A two-dimensional structure of rhombohedral ordered InTe0.5Se0.5 [R3m] (2-layer slab) was studied in HSE06@PBE, where its calculated direct band gap equals 1.371 eV.
Within PET-OMAD-S (machine-learned potential), Pd4TeSe7 [P3m1] is found to have an isotropic aggregate VS of 1.647 km/s and a Debye temperature ΘD from the average sound velocity of 204.7 K.
Within GGA-PBE, H-LaBO3 [P21/m] is found to have a shortest interatomic distance of 1.377 Å.
Within WC, hexagonal BaAgAs(11-20) [P63/mmc] (thickness t = 4.6 Å) is found to have an IP of 3.2 eV.
Within GGA-PBEsol, the neutral V_Cu defect in orthorhombic Ti2CuAl [Pmmm] (supercell of 32 atoms) is found to have a mean radial displacement of the defect's first coordination shell (positive outward) of 0.024 Å and a maximum host-atom displacement of 0.121 Å.
Within GGA-PBE, zinc blende Si0.5Ge0.5(110) (7.9 Å layer with hydrogen surface passivation) is found to have a CBM depth below vacuum of 3.3 eV.
Within GGA-PBEsol, the Si_Al defect (site 2 of 2) in trigonal GaAl2N3 [P3m1] (substituted fraction x = 1/8) is found to have a lattice constant a of 3.113 Å, a c lattice constant of 7.624 Å, a ⟨dNN⟩ (dopant site, 4-fold coordination) of 1.799 Å and a change in average atomic volume of -1.024 %.
Within LDA, P substituting for Se (site 2 of 3) in NbWSe3Te [P3m1] (1 in 12) (remark: doubtful: the average over energy may be far from the value at the Fermi level itself, and can even change the other way) is found to have an average DOS within approximately ±0.4 eV of the Fermi level of 0.476 states/eV per atom.